{"formula": "InGaZnO4 in a low-density amorphous state at 5.53 g/cm³", "case": "O atom (bonded to 1 In and 2 Ga; 2.84 Å from the defect) at interstitial H (charge +1; as a hydroxyl; nearest metals In at 2.7 Å, In at 2.8 Å, In at 3.0 Å, Ga at 3.2 Å and Ga at 3.3 Å)", "xc": "HSE06 on r2SCAN geometries", "remark": "such values missed their lab check; a learned potential made the glass; includes a lasting rearrangement of the glass", "NQCC C_Q for ¹⁷O [MHz]": 5.43}
{"formula": "the reaction Ni(CH2CHCH2)(Cp)* → Ni(CH2CHCH)(Cp)* + H* on Si-terminated NiSi2(111) precovered with 5.2 CH2CHCH2 per nm²", "case": "1.15 nm² cell", "xc": "harmonic transition-state theory on RPBE//rev-vdW-DF2", "remark": "the surface itself rearranges; the layer rearranges into a lower form than its reference; the layer has a lower arrangement that the search missed; counts from the reactant's rearranged layer; the top may be too high, as its layer is in a higher form than the reactant's; the search may have missed a lower arrangement of the layer; may be too fast, as any rise to the separated fragments isn't counted; the reactant is unbound in this method, so this means little", "log10 of the forward rate constant in s⁻¹ at 200 °C": -17.0, "log10 of the forward rate constant in s⁻¹ at 300 °C": -11.9, "log10 of the forward rate constant in s⁻¹ at 400 °C": -8.3}